r²SCAN+rVV10 shifted to the HSE06 gap run on Tl3Bi3NpSe8 (space group R-3m) finished: calculated absorption onset relative to the band gap = 0.50 eV, absorption threshold for vertical transitions at α = 10 μm⁻¹ = 2.09 eV, direct absorption coefficient at 589 nm = 10 per μm, photovoltaic efficiency limit of a 0.5 μm film from direct optical transitions = 19.6 %
r2SCAN run on La2ZnAl (space group P4/mmm) finished: La 5d contribution to N(E_F) in states per eV per La atom = 1.16, La 4f contribution to N(E_F) in states per eV per La atom = 0.15, Zn 3d contribution to N(E_F) in states per eV per Zn atom = 0.018, Al 3p contribution to N(E_F) in states per eV per Al atom = 0.63
r2SCAN run on La₃Mg₂Au₃In (space group Amm2) finished: shear modulus μ = 23.9 GPa, tensile modulus = 64.2 GPa, negative ratio of transverse to axial strain = 0.34, density = 8.52 g cm⁻³, bulk modulus (K) = 67.0 GPa, universal anisotropic index = 0.79
r2SCAN run on SrVRuAs₂ (space group I-4m2) finished: volume per atom = 20.3 Å3/atom